First-principles data

1. Co2SbAsS2 [P21]: r²SCAN+rVV10 computed lowest direct band-gap energy E_dir 0.953 eV
2. 2H-YCuO2, +1% (0001) biaxial strain, out-of-plane dimension fixed: HSE06 hybrid DFT computed lowest direct band-gap energy E_dir 4.045 eV
3. CdS [P3121]: B3LYP (remark: doubtful: the cell's symmetry or starting geometry may have kept it from a lower structure) computed lowest direct band-gap energy E_dir 2.336 eV; vs measured: CdS (P63mc): band gap 2.4 eV (bulk)
4. InAl2P2N [P3m1]: OFR2 (remark: doubtful: the gap is so narrow that the bands may be crossed or inverted) computed lowest direct band-gap energy E_dir 0.117 eV